{"formula": "Sn2SiGe3", "sg": "Cm", "xc": "HSE06", "ΔH_f [eV/atom]": 0.1}
{"formula": "Mo2 Sb1 Sn3", "sg": "No. 42", "xc": "r2SCAN", "cell parameter a [Å]": 5.495, "lattice constant b [Å]": 9.438, "lattice constant c [Å]": 9.595, "mass density [g/cm³]": 8.941, "average nearest-neighbour interatomic distance [Å]": 2.842}